Experimentally, SrSnO3 (orthorhombic, Pnma) has an optical gap of 3.88 eV (powder, UV-Vis reflectance). Within HSE06@PBE, rhombohedral SrSnO$_{3}$ (R$\bar{3}$, #148) is found to have a computed band gap E$_{g}$ of 4.48 eV. orthorhombic GeSc$_{2}$Te$_{4}$ (Cccm, #66) was studied in PBEsol, where its computed band gap E$_{g}$ equals 0.16 eV. tetragonal Fe$_{4}$SeTe$_{3}$ (P4mm, #99) (-3% strain applied along the [100] axis) was studied in LDA, where its computed band gap E$_{g}$ equals 0.00 eV. L10 NiFe (P4/mmm) (+3% biaxial strain in the (100) plane) was studied in PBE, where its computed band gap E$_{g}$ equals 0.00 eV.